MnCd7As16 (C2), close pair | HSE | d_min(Mn–Mn): 4.205 angstrom
Mg3Sc5MnSi6 (C2/m), far pair | r²SCAN | d_min(Mn–Mn): 5.197 angstrom